formula	system	theory	remark	result
Ge(100)-(2×1):H with one H per dimer atom	reaction GeH4 → GeH3* + H*, cell footprint 1.28 nm²	optB88-vdW//r²SCAN+rVV10	r2SCAN+rVV10 missed its lab check on barriers	Ea from the adsorbed state 1.64 eV; transition-state energy referenced to the reactants at infinite separation 1.38 eV
clean Ti(0001)	reaction MoCl5 → MoCl4* + Cl* (dissociative adsorption), cell cross-section 1.19 nm² parallel to the surface	rev-vdW-DF2//r²SCAN+rVV10	r2SCAN+rVV10 missed its lab check on barriers; its electronic state is in doubt; r2SCAN+rVV10's magnetism here may be an artefact	activation barrier from the adsorbed state 0.08 eV; apparent barrier referenced to separated reactants -8.85 eV; Ea,rev 1.92 eV
hydroxylated m-ZrO2(-111) slab carrying 4.5 bridging OH per nm²	reaction O-H* + RuO4 → O-RuO3(OH)*, cell footprint 1.33 nm²	optB88-vdW//r²SCAN+rVV10	r2SCAN+rVV10 missed its lab check on barriers; includes a rearrangement of the surface	Ea from the adsorbed state 0.98 eV
pristine monoclinic HfO2(-111)	etch step F2(g) → F (on 1 Hf) + F (on 2 Hf) (F2 breaking its F-F bond), simulation cell with a 1.31 nm² cross-section parallel to the surface	r²SCAN+rVV10	not checked against measurements; no saddle was found	activation energy from the initial state 0.00 eV
Si(110):F (1 F per top Si)	etch step (*Si)(*SiF)SiF2 + HF(g) → (*SiF)SiF3 + *SiH (HF breaking the Si-Si back bond; once the site has reacted with 1 F2), computational cell spanning 1.25 nm² in the surface plane	RPBE//r²SCAN+rVV10	r2SCAN+rVV10 missed its lab check on barriers	energy barrier from the adsorbed reactants to the transition state 1.40 eV; ΔE‡ measured from the separated reactants 1.43 eV; Ea,rev 3.38 eV
clean W(110)	reaction SiMe3* → SiMe2* + Me* (further dissociation; following SiMe3(NMe2) → SiMe3* + NMe2*; the grafted Si is bonded to three W of the surface), cell cross-section 1.13 nm² parallel to the surface	r²SCAN+rVV10	not checked against measurements	barrier height 0.48 eV; Ea,rev 0.45 eV
clean Ru(0001)	reaction CH3O3S* → CH3O2S* + O* at a full inhibitor layer of methanesulfonic acid (bound by MeSO3H → CH3SO3* + ½ H2; 5.7 per nm²), cell footprint 1.57 nm²	rev-vdW-DF2//r²SCAN+rVV10	r2SCAN+rVV10 missed its lab check on layers' densities and losses	activation energy Ea 1.50 eV
a-SiO2 (1 OH per 6 Si, Si36O75H6 supercell)	reaction Si-O + HF → Si-F + H-O of one molecule with one Si-O bond, at the bond giving the lowest saddle point located	rev-vdW-DF2 on r²SCAN+rVV10 geometries	barely checked against measurements; the glass is a bond-switching model; probably about 0.2 eV too low, to judge by coupled cluster on molecules; the attacked bond doesn't fully break	activation energy relative to the molecule's lowest-energy state next to the bond 0.89 eV
amorphous Si3N4 with 4.3 NH2 and 4.3 NH per nm²	reaction CHO2* + H2 → HCOOH + H* at a full inhibitor layer of HCOOH (bound by HCOOH + NH2* → CHO2* + NH3; 4.3 per nm²), 1.16 nm² cell	rev-vdW-DF2//r²SCAN+rVV10	r2SCAN+rVV10 missed its lab check on layers' densities and losses; its edge-sharing tetrahedra may be unusually reactive; one patch of a glass that a learned potential made; the slab has a lower form	Ea from the adsorbed state 1.94 eV; transition-state energy referenced to the reactants at infinite separation 1.84 eV; energy of the adsorbed products relative to the separated reactants 0.83 eV; overall reaction energy, separated reactants to separated products 0.92 eV; desorption energy of the gaseous by-product 0.09 eV
α-cristobalite SiO2(101) with 4.9 single silanols per nm²	reaction O-Zr(NMe2)3* → O-ZrH(NMe2)2* + MeN=CH2 (β-hydride elimination; following O-H* + Zr(NMe2)4 → O-Zr(NMe2)3* + HNMe2; the grafted Zr is bonded to one O and one OH of the surface), 1.63 nm² cell	HSE06-D3(BJ)//r²SCAN+rVV10	not checked against measurements	barrier height 1.79 eV; backward barrier from the adsorbed products 0.34 eV; ΔE‡_overall, largest rise from any state to a subsequent one, desorption step included 2.41 eV
otherwise H-covered Si(001)-2×1	reaction SiH3CH3(g) → SiH2CH3* + H* (dissociative adsorption; SiH2CH3 goes to the Ge atom and H to the Si atom) at the two atoms of one dimer (bare Si and bare Ge), 2.36 nm² cell	rev-vdW-DF2//r²SCAN+rVV10	r2SCAN+rVV10 missed its lab check on barriers	activation barrier from the adsorbed state 0.40 eV; apparent barrier referenced to separated reactants -0.08 eV; Ea,rev 1.83 eV
Cu native-oxide surrogate, Cu2O(100) with 5.6 bridging OH per square nanometer	reaction O-H* + Si(nPr)(OMe)3 → O-Si(nPr)(OMe)2* + MeOH (Si(nPr)(OMe)3 = trimethoxy(propyl)silane), cell footprint 1.43 nm²	optB88-vdW//r²SCAN+rVV10	r2SCAN+rVV10 missed its lab check on barriers	Ea from the adsorbed state 1.04 eV; transition-state energy referenced to the reactants at infinite separation -0.13 eV
4H-SiC (11-20) surface with the remaining sites H-covered	reaction BH2* → BH* + H* (decomposition of an adsorbed fragment; the group's H moves to a surface C atom that is bonded to its site) at two bonded surface atoms (Si-BH2 and bare C), cell cross-section 1.07 nm² parallel to the surface	RPBE//r²SCAN+rVV10	r2SCAN+rVV10 missed its lab check on barriers; other bonds change too; the surface rearranged as it relaxed	activation energy from the start of the reaction path 1.84 eV; Ea,rev 0.97 eV
amorphous InGaZnO4 with 6.9 OH/nm²	reaction O-H* + O-AlMeCl* → (O)2AlCl* + CH4 (later ligand exchange; following O-H* + AlMe2Cl → O-AlMeCl* + CH4; the grafted Al is bonded to one O and one OH of the surface), cell cross-section 1.16 nm² parallel to the surface	r²SCAN+rVV10	this method missed its lab check on barriers; one patch of a glass that a learned potential made	barrier height 1.30 eV; backward barrier from the adsorbed products 0.92 eV
clean Cu(111)	reaction RuO4 → RuO4* (between the inhibitors) at a full inhibitor layer of benzotriazole (bound by benzotriazole → C6H4N3* + ½ H2; 4.7 per nm²), less one molecule per cell,, cell footprint 1.48 nm²	r²SCAN+rVV10	not checked against measurements; the adsorbed precursor is ionized, so this holds only at about one per cell; the inhibitors move aside, over an unknown barrier; the top may be a constrained point on the way into the layer	Ea from the adsorbed state 0.23 eV
hydroxylated bixbyite In2O3(111) with 3.4 bridging OH/nm²	reaction OH* + CF3COOH → O2CCF3* + H2O (surface group's replacement), cell cross-section 1.78 nm² parallel to the surface	r²SCAN+rVV10	not checked against measurements; no saddle was found; the product isn't quite the equation's	activation energy from the start of the reaction path 0.00 eV; ΔE‡_overall, largest rise from any state to a subsequent one, desorption step included 1.01 eV